rhombohedral barium titanium hydride (BaTiH4) [R-3m, No. 166], (11-20) face, 5.2 Å thick film
functional: r2SCAN meta-GGA
slab thickness d between the centres of the outermost atoms: 4.181 angstrom
minimum atomic pair distance r_min: 1.857 angstrom

orthorhombic W-Ag compound WAg (110) surface [Cmme, No. 67], 10.3 Å thick film
functional: HSE06 hybrid DFT
workfunction: 4.31 eV

rhombohedral Mg-Sc-Pt compound Mg2Sc2Pt3 [R-3m, No. 166]
functional: SevenNet-0 (machine-learned potential)
atomic volume: 19.1 Å³ per atom

In2GaSe3 [C2/m], neutral Ga vacancy, 36-atom cell, from the pure elements
functional: r2SCAN+D3(BJ)-ATM
remark: doubtful: it includes the strain energy of another functional's geometry
defect formation energy: 3.40 eV

orthorhombic Sc-Cu compound Sc3Cu [Pnma, No. 62]
functional: r2SCAN meta-GGA
atomic volume: 20.9 Å³ per atom

OsAl2 [I4/mmm], (100) surface, 9.5 Å film
functional: LAK
remark: doubtful: it includes the strain energy of another functional's geometry
surface energy: 2.87 J/m2

Bi2Sb2Te3 [R-3m], neutral Sb vacancy, 28-atom cell, from the pure elements
functional: GGA-PBEsol
defect formation energy: 0.92 eV

SnSi4C3Ge2 [P3m1]
functional: SCAN
density of electronic states g(E) within roughly 0.4 eV on either side of the Fermi level: 0.141 states/eV per atom

A15 Ta3Au, yttrium substituting for gold, 1/8 substitution
functional: r2SCAN meta-GGA
density of electronic states g(E) within roughly 0.4 eV on either side of the Fermi level: 1.011 states/eV per atom

orthorhombic W2Mo2Ru10AgIr [Imm2, No. 44]
functional: r2SCAN meta-GGA
calculated density: 13.68 g/cm^3
mean NN distance: 2.655 angstrom
cell parameter a: 5.497 angstrom
lattice constant b: 8.729 angstrom
unit cell dimension c: 9.466 angstrom
mean nearest-neighbour (NN) distance of silver for a coordination number of 12: 2.746 angstrom

tetragonal ordered In0.5Ga0.25Al0.25Te [I-42m, No. 121], lead substituting for indium, 1/8 substitution
functional: r2SCAN meta-GGA
cell parameter a: 8.620 angstrom
unit cell dimension c: 6.700 angstrom
ΔV/V (per-atom volumes): -0.083 %

L12 FePd3 [Pm-3m], V substituting for Fe, 1 in 8
functional: r2SCAN meta-GGA
cell parameter a: 3.863 angstrom
mean distance between the dopant and its 12 nearest neighbours: 2.734 angstrom
ΔV/V (per-atom volumes): 0.207 %

NbAsO5 [P4/n], (100) surface, 16.5 Å film
functional: MS0
ionization potential (IP): 7.98 eV

RuZn6 [Fm-3m]
functional: r2SCAN meta-GGA
density of electronic states g(E) within roughly 0.4 eV on either side of the Fermi level: 0.337 states/eV per atom

monoclinic magnesium molybdenum nitride (Mg3MoN4) [C2/m, No. 12], (100) face, 9.0 Å thick film
functional: HISS
calculated energy gap: 3.96 eV

rhombohedral Sc-Pt-Ni compound Sc4PtNi3 (11-20) surface [R-3m, No. 166], 4.5 Å thick film
functional: r2SCAN+rVV10
remark: doubtful
density of electronic states g(E) within roughly 0.2 eV on either side of the Fermi level: 0.807 states/eV per atom

monoclinic barium scandium telluride (BaScTe3) [C2/m, No. 12], (110) face, 11.0 Å thick film
functional: WC
calculated energy gap: 1.19 eV

Pt2PdCu3 [P4/mmm], (110) surface, 7.7 Å film
functional: MS-B86bl
remark: doubtful: it includes the strain energy of another functional's geometry
surface energy: 1.82 J/m2

Zr6NbRh5 [Immm], (001) surface, 6.9 Å film
functional: r2SCAN+SOC
calculated energy gap: 0.00 eV

CaMgZn2Al [I-4m2]
functional: HSE06 hybrid DFT
density of electronic states g(E) within roughly 0.4 eV on either side of the Fermi level: 0.404 states/eV per atom

tetragonal lanthanum palladium phosphide (LaPd5P) [P4/mmm, No. 123], calcium substituting for lanthanum, 1/4 substitution
functional: r2SCAN meta-GGA
energy of substitution: 0.22 eV

tetragonal hafnium zirconium niobium nitride (HfZr3NbN5) [I4mm, No. 107], (110) face, 4.5 Å thick film
functional: HSE06 hybrid DFT
calculated energy gap: 0.00 eV

tetragonal cerium osmium silicide (CeOsSi3) [I4mm, No. 107]
functional: HSE06 hybrid DFT
calculated energy gap: 0.00 eV

tetragonal Ba3ZnN2O (110) surface [P4/mmm, No. 123], 8.6 Å thick film
functional: GGA-PBEsol
ionization potential (IP): 2.41 eV

Y6C2PS3 [C2/m], (010) surface, 11.3 Å film
functional: r2SCAN+SOC
surface energy: 1.91 J/m2

tetragonal palladium mercury arsenide (Pd5HgAs) [P4/mmm, No. 123], copper substituting for palladium (12-fold site), 1/20 substitution
functional: optB88-vdW
density of electronic states g(E) within roughly 0.4 eV on either side of the Fermi level: 0.367 states/eV per atom

monoclinic scandium bismuth selenide (ScBiSe3) [P21/m, No. 11], (010) face, 7.9 Å thick film
functional: TASK
CBM depth below vacuum: 3.70 eV

tetragonal barium iridium gallium nitride (Ba2IrGaN) [P4/mmm, No. 123], oxygen substituting for nitrogen, 25% O substitution
functional: SCAN
remark: doubtful: the cells may differ in a second way, such as a distortion that only some of them made, so their differences needn't come from the stated change
density of electronic states g(E) within roughly 0.4 eV on either side of the Fermi level: 0.550 states/eV per atom

monoclinic barium tin zinc antimonide (BaSnZnSb2) [Cc, No. 9], sulfur substituting for antimony (8-fold site), 1/12 substitution
functional: r2SCAN meta-GGA
remark: doubtful
density of electronic states g(E) within roughly 0.4 eV on either side of the Fermi level: 0.185 states/eV per atom

tetragonal Co-Pt-Cu compound Co3Pt4Cu (110) surface [P4/mmm, No. 123], 3.8 Å thick film
functional: r2SCAN+rVV10
workfunction: 5.23 eV

rhombohedral Cs-Rb-Ag-Bi compound CsRb2Ag3Bi2 [R-3m, No. 166]
functional: r2SCAN meta-GGA
elastic modulus C33: 30.39 GPa
elastic modulus C44: 11.30 GPa
Poisson's ratio from the Hill-averaged bulk and shear moduli: 0.285
longitudinal acoustic velocity (polycrystalline average): 2.212 km s⁻¹
transverse elastic wave velocity in the polycrystal: 1.213 km s⁻¹
θD from the mean sound velocity: 121.8 K

triclinic chromium rhodium selenide (CrRh2Se4) [P-1, No. 2], neutral vacancy on the selenium sublattice (4-fold site), 28-atom supercell, elemental reference states
functional: MACE-MPA-0 (machine-learned potential)
defect formation energy: 1.96 eV